Computed values

Calculations on Nb3Mo3Co7 in R3m, No. 160 (+1% uniaxial strain parallel to [0001]) with r2SCAN yield a volume of 13.0 Å³/atom.
Calculations on Li2TaNbO6 in R3, No. 146 (-4.5% uniaxial strain parallel to [11-20]) with PBEsol yield a volume of 10.3 Å³/atom.